First-principles data

zinc-blende BeSe (F-43m), neutral Se interstitial, 32-atom cell, Be-rich by MACE-MPA-0 (machine-learned potential) => formation energy 5.54 eV
Ruddlesden-Popper Ba2PbO4 (I4/mmm), (001) surface, 6.6 Å film by SevenNet-0 (machine-learned potential) => surface energy 0.53 J/m2
orthorhombic IrPt$_2$ (Immm, No. 71), (0 0 1) face, film 4.2 angstroms in thickness by PBE => mean density of states in a window of roughly ±0.2 eV centred on E$_F$ 2.718 states/eV per atom
tetragonal PtCuAl$_4$ (I422, No. 97) by PET-MAD-S 1.6 (machine-learned potential) => formation energy per atom -0.47 eV per atom
orthorhombic FePtNi$_2$ (Pmmm, No. 47), (1 1 0) face, film 4.2 angstroms in thickness by PBEsol => surface energy 2.06 J/m2
Ag, (0001)-oriented film, thickness ~7 Å, Co replacing the outermost Ag atoms by PBEsol => WF 4.46 eV
Ta2NbVO10 (Pm) by PBEsol => formation energy per atom -2.62 eV per atom
CoPtCu (P3m1) by MACE-MPA-0 (machine-learned potential) => Hill shear modulus 73.47 GPa, E$_{VRH}$ 194.5 GPa, C$_{11}$ 319.3 GPa, C$_{12}$ 138.0 GPa, C$_{13}$ 109.9 GPa, C$_{33}$ 305.9 GPa
monoclinic Ga$_2$S$_2$Se (Cc, No. 9), (0 1 0) face, film 13.1 angstroms in thickness by HSE06@PBE => computed minimum direct energy gap 2.488 eV
half-Heusler LiCdAs (F$\bar{4}$3m, No. 216), (1 1 0) face, film 8.9 angstroms in thickness by PBE => surface energy 0.47 J/m2
Re1 Se8 Ta1 W2 (Pmm2, orthorhombic), Cr$_{W}$ defect (site 1 of 2), sublattice concentration 1/4 by PBE => mean density of states in a window of roughly ±0.4 eV centred on E$_F$ 0.362 states/eV per atom, spin polarisation of the electronic states near the Fermi level -9.81 %, net magnetic moment of the simulation cell (spin only) 1.238 μB, maximum local spin moment 1.132 μB
monoclinic YSc$_4$AlGaN$_7$ (Cm, No. 8) by SevenNet-0 (machine-learned potential) => V/N 11.4 A^3/atom
triclinic ordered HfSi$_{0.5}$Ge$_{0.5}$O$_4$ (P$\bar{1}$, No. 2) by SevenNet-0 (machine-learned potential) => V/N 10.7 A^3/atom
rhombohedral CdScInO$_4$ (R3m, No. 160), (11$\bar{2}$0) face, film 7.0 angstroms in thickness by r2SCAN => surface energy 1.11 J/m2
stishovite (SiO2) (P42/mnm), (001) surface, 4.0 Å film by PBE => surface energy 2.87 J/m2; vs measured: SiO2 (amorphous): mean surface energy 0.26 J/m² (siloxane (Si-O-Si) surface)
InP, (110)-oriented film, thickness ~8 Å, N replacing the outermost P atoms by LDA => computed minimum direct energy gap 0.188 eV
orthorhombic TaSbO$_5$ (Amm2, No. 38), neutral missing Ta atom, 28-atom supercell, referenced to the pure elements by MACE-MPA-0+D3(BJ) (machine-learned potential) => formation energy 16.97 eV
MgSnZn2O4 (P1) by PBE+D3 => V/N 13.6 A^3/atom
trigonal Ga$_3$P$_2$As (P3m1, No. 156), (11$\bar{2}$0) face, film 7.8 angstroms in thickness by PBE => electron affinity χ 4.09 eV
rhombohedral AuCu$_3$ (R$\bar{3}$m, No. 166), (11$\bar{2}$0) face, film 5.4 angstroms in thickness by PBE (remark: doubtful: the k-mesh, or the interpolation on it, may be too coarse) => WF 4.33 eV
chalcopyrite MgSiN$_2$, (1 1 0) face, film 4.9 angstroms in thickness by AM05 => E$_{vac}$ − E$_{VBM}$ 4.96 eV
monoclinic ordered In$_{0.4}$Ga$_{0.2}$Al$_{0.4}$P (Cm, No. 8), neutral missing In atom (site 2 of 2), calculated in a cell of 30 atoms by r2SCAN+rVV10 (remark: doubtful: the moment doesn't fit the electron count, so bands are partly filled on this k-mesh) => net magnetic moment of the simulation cell (spin only) 0.892 μB, maximum local spin moment 0.326 μB
hexagonal ReFe$_3$ (P6$_3$/mmc, No. 194), (10$\bar{1}$1) face, film 8.8 angstroms in thickness by PBE (remark: doubtful) => WF 4.57 eV
LaFe4Sb12 (Im-3) by PBEsol (remark: doubtful) => mean density of states in a window of roughly ±0.4 eV centred on E$_F$ 0.357 states/eV per atom, spin polarisation of the electronic states near the Fermi level -33.09 %